Computed values

At the WC level, CoCu₂ (space group I4/mmm) shows a magnetic moment of 0.55 Bohr magnetons per atom.
According to DFT (r2SCAN), Al₃Se₂Te₂ (space group C2/m) (on the lattice of Sc3Te2Se2) has a B0 of 30 GPa.